Calculated properties

r2SCAN ΔSCF on r2SCAN+rVV10 geometries gives a C atom (bonded to O and 2 C; one of 2 alike) of intact adsorbed acetylacetone (enol) on aminated monoclinic HfO2(001), with 3.8 bridging NH2 and 3.8 bridging OH per nm² (coverage 0.95 per nm²) (remark: its lab check passed, but had no case like this; the surface is metastable, as it has a lower form; at best metastable, as a reacted form is lower; less sure, as electrons probably drifted into a level that the hole pulls down) a C 1s binding energy (referenced to the vacuum level of the adsorbate-free surface, calibrated to one measured line) of 292.31 eV.